DFT results

Q: What does PBEsol give for a (10-10)-oriented film of Zr₃Ir₂PdAl₃ (about 12 Å thick (on the ordered crystal's own axes))?
A: The lattice constant a is 3.518 Å, the lattice constant b is 7.110 Å, the mean distance to the nearest neighbour is 2.619 Å and the height between the outermost atoms is 10.79 Å.

Task: estimate the r2SCAN+D3(BJ) result for Se at the I position (Se_{I}) in ZrVI₆ in No. 162 (1 in 18) (remark: not the ground state).
Answer: lattice constant a 7.190 Å, lattice constant c 6.715 Å, mean distance from the doped site to its 2 nearest neighbours 2.483 Å and change in volume per atom -1.346 %

Task: estimate the r2SCAN result for Pt at the Ni position (Pt_{Ni}) (next to 6 Au and 6 Ni) in Ni₇Au₂ in No. 162 (1 in 21).
Answer: lattice constant a 4.576 Å, lattice constant c 6.225 Å, mean distance from the doped site to its 12 nearest neighbours 2.669 Å and change in volume per atom 1.938 %

Experimentally, Ti5Te4 (I4/m) has a = 10.16, c = 3.77 Å (Te4Ti5 type).
Q: What does r2SCAN give for Ti₅Te₄ in No. 87?
A: The lattice constant a is 10.19 Å and the lattice constant c is 3.760 Å.

Q: What does r2SCAN give for CsAlH₂ in No. 63?
A: The lattice constant a is 6.084 Å, the lattice constant b is 12.90 Å and the lattice constant c is 4.872 Å.

Q: What does r2SCAN give for C at the N position (C_{N}) (site 1 of 2) in HfNb₄MoN₆ in No. 146 (16.7% C)?
A: The lattice constant a is 5.187 Å, the lattice constant c is 16.62 Å, the mean distance from the doped site to its 6 nearest neighbours is 2.206 Å and the change in volume per atom is 0.668 %.

Task: estimate the r2SCAN result for TaNb3AsP3 in Cm.
Answer: lattice constant a 15.30 Å, lattice constant b 3.373 Å and lattice constant c 12.00 Å

Task: estimate the r2SCAN result for Cu7GaSi2 in I4/mmm.
Answer: lattice constant a 3.987 Å and lattice constant c 16.51 Å

Q: What does r2SCAN give for BaSr₂CaSb₂O in No. 107?
A: The lattice constant a is 4.987 Å, the lattice constant c is 17.69 Å, the density is 4.622 g/cm³, the mean distance to the nearest neighbour is 2.832 Å and the shortest distance between two atoms is 2.325 Å.

Q: What does r2SCAN give for Mo substituting for Ge in Ni2Ge in P63/mmc (16.7% Mo)?
A: The lattice constant a is 4.021 Å, the lattice constant c is 5.000 Å, the mean distance from the doped site to its 11 nearest neighbours is 2.526 Å and the change in volume per atom is 1.414 %.

Task: estimate the r2SCAN result for Br at the S position (Br_{S}) (site 2 of 3) in ordered Cd₀.₇₅Hg₀.₂₅S₀.₇₅Te₀.₂₅ in No. 25 (1 in 12).
Answer: lattice constant a 4.357 Å, lattice constant b 4.344 Å, lattice constant c 12.06 Å, mean distance from the doped site to its 4 nearest neighbours 3.024 Å and change in volume per atom 2.880 %

Task: estimate the r2SCAN result for Sn4GeSi7 in P1.
Answer: lattice constant a 4.103 Å, lattice constant b 8.267 Å and lattice constant c 9.243 Å

Q: What does HSE06+D3 give for SrCdAsI in No. 166?
A: The lattice constant a is 4.516 Å, the lattice constant c is 44.43 Å, the density is 5.103 g/cm³, the mean distance to the nearest neighbour is 2.980 Å and the mean spacing of the layers is 14.81 Å.

Task: estimate the r2SCAN result for Sc5Au4In in P4/mmm.
Answer: lattice constant a 3.386 Å, lattice constant c 17.45 Å, density 9.359 g/cm³, mean distance to the nearest neighbour 2.937 Å and shortest distance between two atoms 2.906 Å

Q: What does r2SCAN+D3(BJ) give for V₂CdBr₆ in No. 12?
A: The lattice constant a is 14.12 Å, the lattice constant b is 3.857 Å, the lattice constant c is 9.139 Å, the density is 4.777 g/cm³, the mean distance to the nearest neighbour is 2.656 Å and the β of the conventional cell is 104.3 °.

Task: estimate the r2SCAN result for S at the C position (S_{C}) in Mo₂GaC MAX phase (1 in 8).
Answer: lattice constant a 3.072 Å, lattice constant c 13.27 Å, mean distance from the doped site to its 6 nearest neighbours 2.411 Å and change in volume per atom 2.387 %